First-principles data

At the r2SCAN level, Na2Ge2O5 in C2/m shows a ρ of 3.847 g/cm³, a mean NN distance of 1.877 Å, a lattice constant a of 10.72 Å, a b-axis length of 3.631 Å, a cell parameter along the c axis of 6.063 Å and a β angle of the conventional unit cell of 97.01 deg. At the HSE06 level, LiBaSeH in P4/nmm (remark: doubtful: it includes the strain energy of another functional's geometry) shows a formation energy per atom of -1.2 eV/atom.